Q: What does PET-OMat-S (machine-learned potential) give for La2 Ni1 Zn1 in Amm2, No. 38 ((001) biaxial strain, ε = -1.5%)?
A: The volume per atom is 25.2 Å3/atom.

Task: estimate the PET-OMat-S (machine-learned potential) result for SrNi2F6 in P-31m.
Answer: K0 71 GPa

Task: estimate the DFT (r2SCAN) result for As1 Cu2 Na1 Te4 in I-42m, No. 121 (remark: without LO-TO splitting).
Answer: highest phonon wavenumber at q = 0 (without LO–TO splitting) 204 1/cm

Task: estimate the MVS result for WAlO4 in C2/m (-2% biaxial strain in the (001) plane).
Answer: computed smallest valence-to-conduction band gap at the same k-point 1.737 eV

Q: What does DFT (PBEsol) give for B4 Ta3 in Immm, No. 71?
A: The density of states N(E) averaged over approximately EF ± 0.2 eV is 0.265 states/eV per atom.

Q: What does AM05 give for Cl4 Cu2 Zn1 in P-42m, No. 111?
A: The computed smallest valence-to-conduction band gap at the same k-point is 1.646 eV.

Q: What does hybrid DFT (HSE06) give for cesium aluminum hydride in F-43m, No. 216?
A: The computed energy gap is 5.74 eV.

Task: estimate the hybrid DFT (HSE06) result for As4 Ga2 Sn1 Zn1 in I-42m, No. 121.
Answer: computed smallest valence-to-conduction band gap at the same k-point 0.921 eV and hole eff. mass (directional harmonic avg.) 0.119 m₀

Q: What does DFT (PBEsol) give for Be1 Se1 Te3 Zn3 in Amm2, No. 38?
A: The K0 is 56 GPa.

Task: estimate the hybrid DFT (HSE06) result for Ag1 Cu1 Pt1 Zn1 in P4mm, No. 99.
Answer: K0 129 GPa

Task: estimate the hybrid DFT (HSE06) result for C2 Sc1 Ta1 in R-3m, No. 166.
Answer: density of states N(E) averaged over approximately EF ± 0.2 eV 0.098 states/eV per atom

Q: What does hybrid DFT (HSE06) give for RbCdBiI6 in P312 (at 3 GPa)?
A: The computed energy gap is 3.34 eV.

Q: What does rVV10 give for In2 N1 in R-3m, No. 166 (at the lattice parameters of Sc2N)?
A: The lowest zone-center optical phonon frequency (negative if imaginary) is 34.34 1/cm.

Q: What does DFT (r2SCAN) give for Co3 Nb1 in Fmmm, No. 69?
A: The volume per atom is 12.2 Å3/atom.

Q: What does DFT-LDA give for Ca2 Cu1 F2 O2 in I4/mmm, No. 139?
A: The formation energy per atom is -2.97 eV/atom.

Q: What does DFT (r2SCAN) give for Pd1 Rh1 Y2 in P4/mmm, No. 123?
A: The crystal density is 7.770 g cm⁻³, the mean NN distance is 2.978 Å, the cell parameter a is 3.438 Å, the c-axis lattice parameter is 6.998 Å and the Rh-site bond length averaged over the 8 nearest neighbours is 2.960 Å.

Task: estimate the DFT (r2SCAN) result for Au1 In4 Ni1 in P4/mmm, No. 123.
Answer: volume per atom 21.5 Å3/atom

Q: What does DFT (r2SCAN) give for Al1 In2 Sb3 in P3m1, No. 156?
A: The crystal density is 5.179 g cm⁻³, the mean NN distance is 2.752 Å, the cell parameter a is 4.547 Å, the c-axis lattice parameter is 11.14 Å and the Sb-site bond length averaged over the 4 nearest neighbours is 2.785 Å.

Task: estimate the DFT (r2SCAN) result for Cu2 Ni1 O2 in R-3m, No. 166.
Answer: net spin moment 0.33 μB per atom

Q: What does r2SCAN+D3(BJ) give for H1 Sb1 Si1 in P3m1, No. 156?
A: The formation energy per atom is 0.16 eV/atom.

Q: What does DFT (r2SCAN) give for Al2 Nb1 Pt1 in P4/mmm, No. 123 (uniaxial [001] strain of -0.75%)?
A: The average transverse strain is 0.442 %.

Q: What does PET-OMat-S (machine-learned potential) give for AuAlSe2 in R-3m?
A: The lowest zone-center optical phonon frequency (negative if imaginary) is 54.14 1/cm.

Task: estimate the DFT (r2SCAN) result for Al5 Bi2 P1 Sb2 in R3m, No. 160 (ε_biax = +1.6% in the (0001) plane, all other strains zero) (remark: without LO-TO splitting).
Answer: highest phonon wavenumber at q = 0 (without LO–TO splitting) 410 1/cm

Task: estimate the hybrid DFT (HSE06) result for Al3 In1 P2 Sb2 in P-4m2, No. 115 (at the lattice parameters of InGa3P2Sb2).
Answer: computed smallest valence-to-conduction band gap at the same k-point 1.735 eV